Simulation summary

S substituting for Si at the coincidence interface of B20 CoSi(001) with Ta-terminated WC-type TaN(0001), interfacial solute density of one atom per 1.54 nm², 8:21 surface cells in coincidence at 0°, TaN side strained by -0.5% and -1.5%; DFT-PBEsol (remark: the same calculation in r2SCAN missed its lab check; an idealized interface, with no sites tried inside the TaN; the interface was relaxed in a higher electronic state; the conductor would break within itself first); Rice-Wang change in the work of separation per solute atom (negative if embrittling) (solute on the TaN fracture surface): -1.26 eV
Co (cobalt) (space group P63/mmc), (0001) cleavage through a layer of substitutional Nb on Co sites, niobium sheet concentration 4.78/nm², equivalent to 1 in every 4 primitive planar cells, neutral supercell, split at an interlayer distance of 1.98 Å; DFT-PBEsol (remark: not checked against measurements); change in the rigid work of separation per Nb atom (from the pure crystal's): -0.03 eV; peak traction (in rigid separation): 34.9 GPa; relative change in the peak traction (from the pure crystal's): -3.8 %
CH2/ε-TaN(10-11) (N-terminated surface); optB88-vdW//rev-vdW-DF2 (remark: the same calculation in rev-vdW-DF2 missed its lab check); formation energy (against CH4(g) and H2(g)): 0.00 eV
Co at a (10-13)[1-210] STGB in hcp Ru, occupying Ru lattice sites, 2.25 solutes per nm²; DFT-r2SCAN; shortest Co-Ru distance: 2.47 Å; Bader charge of the Co solute: 0.20 e; expansion normal to the boundary, relative to the clean one: -0.04 Å
the aqueous oxidation of the Si-C bond of Si(OH)3-CH2SiH3 (a cluster model of SiC or SiCO) by H2O2 with F⁻, 3 further explicit waters, etchant at 1 mol/L, its parts already together, multistep oxidation; B3LYP-D4/C-PCM (remark: this method missed its lab check); Gibbs energy rise at 25 °C (between the two points that set ωB97M-V's barrier): 147.1 kJ/mol
Au5Ba (space group P6/mmm), after r2SCAN structural relaxation; r²SCAN + Boltzmann transport with a constant mean free path (remark: this method missed its lab check; a component's sign depends on the scattering that is assumed; so anisotropic that a polycrystal's value can lie far from the mean); ordinary weak-field Hall coefficient at 295 K (negative if electron-like) (field along a): -0.373 ×10⁻¹⁰ m³/C; ordinary weak-field Hall coefficient at 295 K (negative if electron-like) (field along c): -3.68 ×10⁻¹⁰ m³/C; ordinary weak-field Hall coefficient at 295 K (negative if electron-like) (averaged over directions): -1.48 ×10⁻¹⁰ m³/C
4H-silicon carbide, V_Si, 4H polytype, charge -2, spin 1, on the quasi-cubic site of Si, about Cs symmetry, nucleus: Si with 4 C at 1.82 to 1.90 Å, 3.69 Å from the atom with the most spin, mean of 2 alike; DFT-HSE06 (remark: not fully relaxed; the isotropic part lacks core polarization); isotropic ²⁹Si hyperfine coupling a: 13.0 MHz; axial ²⁹Si hyperfine coupling b (A∥ = a + 2b): 0.18 MHz
amorphous Al2O3 with an amorphous ZrO2 overlayer, O atom (bonded to 1 H at 0.98 Å and 2 Al at 1.77 to 1.92 Å; bonded to the added H; 2.6 Å into the amorphous Al2O3 from the interface) at interstitial H (charge +1; 1.6 Å into the amorphous Al2O3 from the interface) in a stack; PBEsol ΔSCF on HSE06 geometries (remark: atoms' shifts narrowly missed their lab check; one small model of the interface); core-level O 1s binding-energy shift (relative to the same atom without the defect): 2.19 eV; initial-state part of the O 1s shift (relative to the same atom without the defect): 1.82 eV; final-state (screening) part of the O 1s shift (relative to the same atom without the defect): 0.37 eV